r2SCAN gives MgZnO2 (Pmc21) with F on 6.25% of the O sites (2.6×10²¹ cm⁻³) (ordered alloy, periodic array of neutral dopants, site beside 2 Mg and 2 Zn, at the undoped r2SCAN lattice, site symmetry m, no spin-orbit coupling) (remark: not checked against measurements; another form is close in energy, and other methods may prefer it) a Fermi level relative to the conduction band minimum in the rigid-band model of the undoped host with the same number of electrons of 1.563 eV and a rigid-band DOS at EF of the host at the same n-type carrier concentration of 3.4e+21 per eV per cm³.

HSE06 on r2SCAN geometries gives wurtzite CdSe (P63mc) with Al on 2.78% of the Cd sites (4.9×10²⁰ cm⁻³) (periodic array of neutral dopants, at the undoped r2SCAN+rVV10 lattice, no spin-orbit coupling) (remark: not checked against measurements) a Fermi level position above the CBM of 1.111 eV.

HSE06 on r2SCAN geometries gives InN (P63mc) with S on 2.78% of the N sites (8.9×10²⁰ cm⁻³) (periodic array of neutral dopants, at the undoped r2SCAN lattice, no spin-orbit coupling) (remark: not checked against measurements) a Fermi level position above the CBM of 1.572 eV.

HSE06 on r2SCAN geometries predicts that InGaZnO4 (R3m) with Br on 6.25% of the O sites (3.1×10²¹ cm⁻³) (crystal with Ga and Zn in separate layers, periodic array of neutral dopants, site beside 1 Ga and 3 Zn, at the undoped r2SCAN lattice, site symmetry 3m, no spin-orbit coupling) (remark: not checked against measurements; the structure may be peculiar to so small a cell) has a Fermi energy measured from the bottom of the conduction band in the dopant-free host with as many added electrons and a uniform neutralizing background of 2.116 eV.